Calculated properties

the Σ5 (310)[001] symmetric tilt grain boundary in CsCl-type RhAl containing interstitial H (most stable interstitial segregation site, A = 0.84 nm² per solute atom) was studied in r2SCAN meta-GGA (remark: not checked against measurements), where its segregation energy from the RhAl lattice interior, interstitial reference site (negative = stable segregation) equals -1.47 eV.